First-principles data

Formula & Symmetry & System & Functional & Result \\
\hline
InPO4 & I-4 & - & MACE-MPA-0 (machine-learned potential) & stiffness matrix element C44 12.26 GPa; VRH Poisson's ratio 0.224; polycrystalline P-wave velocity 3.284 km s⁻¹; shear sound speed (polycrystalline) 1.958 km s⁻¹; θ$_{D}$^el 243.7 K \\
CoRh$_{3}$ & P6$_{3}$/mmc & - & r²SCAN & a-axis length 5.335 angstrom; c-axis length 4.293 angstrom \\
TiIrCuAl & F-43m & (110) surface, 10.7 Å film & HISS+SOC & theoretical bandgap 0.00 eV \\
Ga$_{4}$Au$_{2}$Sr$_{3}$ (010) surface & C2/m & film 4.5 angstroms in thickness & r²SCAN & vacuum work function 2.70 eV \\
ScLuLa$_{2}$O$_{6}$ (11$\bar{2}$0) surface & P3m1 & film 7.4 angstroms in thickness & GGA-PBEsol & EA 1.23 eV \\
Ca4AgCuN2 & Amm2 & (010) surface, 3.5 Å film & HISS & EA 1.99 eV \\
Ca$_{2}$BN$_{2}$F (001) surface & Pnma & film 14.9 angstroms in thickness & GGA-PBEsol & surface energy γ 0.84 J m⁻² \\
Cs2AuCuSeS & P1 & - & r²SCAN & B$_{0}$ 16 GPa \\
In4AlGa3S6Se2 & - & sheet & r²SCAN & electron band mass 0.26 m_e \\
PtNb$_{2}$Si$_{2}$ & P4/mbm & neutral missing niobium atom (VNb), 30 atoms/cell & vdW-DF2 & DOS within ~0.4 eV of E$_{F}$ 0.521 states/eV per atom \\
Y2Au4ZnGa3 & C222 & Ni substituting for Au (site 2 of 3), 1 in 12 & HSE & substitutional energy 0.18 eV \\
In$_{4}$N$_{3}$As (11$\bar{2}$0) surface & P3m1 & film 3.7 angstroms in thickness & N12 & theoretical minimum direct band gap 1.493 eV \\